With PBE, we obtain for Al2TaNbO8 (Cm) (biaxially strained by -1.5% in the (001) plane) a computed band gap of 3.69 eV. Calculations on TiNbAl2 (Amm2) with PBEsol yield a computed band gap of 0.00 eV.